First-principles data

## NiZrSi in I4/mmm
r2SCAN results
DOS within ~0.2 eV of EF: 0.641 states/eV per atom

## Ba2GeO2Te2 in P2_1/m, (010)-oriented surface, 12.8 Å slab
r2SCAN results
ionization energy: 5.23 eV

## Zn3Cd2Mg3O8 in Cm, N(O) center (site 4 of 8), substitution level 1/16
HSE06 results
remark: doubtful: it includes the strain energy of another functional's geometry
substitutional energy: 5.77 eV

## Ba2SeH2 in P-3m1, H(i)^0 center, vs. pure elements, 30 atoms/cell
rev-vdW-DF2 results
remark: doubtful: it includes the strain energy of another functional's geometry
defect formation enthalpy ΔHf: 1.50 eV

## B-V2O5, Si(V) center, substitution level 1/8
PBEsol results
net spin magnetisation per cell: 0.999 Bohr magnetons
largest atomic spin magnetic moment: 0.407 Bohr magnetons

## YH2Cl in P6/mmm
PBEsol results
elastic modulus C44: 3.13 GPa
Poisson's ratio (Voigt–Reuss–Hill average): 0.327

## TiCdTeO6 in P312, (11-20)-oriented surface, 10.3 Å slab
HSEsol results
calculated E_gap: 3.64 eV

## Ti3Mo2Pt in P4/mmm
EAM (force field) results
elastic modulus C44: 94.31 GPa
Poisson's ratio (Voigt–Reuss–Hill average): 0.326
longitudinal sound velocity vl (polycrystalline): 5.440 km/s
polycrystalline shear wave velocity: 2.762 km/s
θD from elastic constants: 362.6 K

## In2Ga3N5 in I-4m2, P substituting for N (site 2 of 3), 1 in 25
PBEsol results
substitutional energy: 1.30 eV

## MnNa2SiO4 in Pc, Li(Na) center (site 1 of 2), substitution level 1/8
r2SCAN results
length of lattice vector a: 5.279 angstrom
lattice parameter b: 5.635 angstrom
c lattice constant: 8.629 angstrom
mean dopant–neighbour distance over the 4 closest atoms: 2.115 angstrom
ΔV/V (per-atom volumes): -2.147 %

## MoScMgO4 in Imma
r2SCAN+D3(BJ)-ATM results
DOS within ~0.4 eV of EF: 0.366 states/eV per atom

## Al11PdLa in P-1, V(Al)^0 center (next to 10 Al), 26-atom supercell
r2SCAN results
mean radial shift ⟨Δr⟩ of the defect's first neighbours (negative if inward): -0.056 angstrom
largest displacement magnitude among host-lattice atoms: 0.139 angstrom

## ZrAg2K2Te4 in C222
HSE06 results
V/N: 34.7 Å³/atom

## VZr2Si2 in P4/mbm, (100)-oriented surface, 6.6 Å slab
SOGGA results
work function: 3.73 eV

## V2Pd2C in R-3m
HSE06 results
remark: doubtful: it includes the strain energy of another functional's geometry
formation energy: -0.49 eV per atom

## zinc-blende InSb, N(Sb) center, substitution level 1/16
vdW-DF3-opt1 results
substitutional energy: 1.18 eV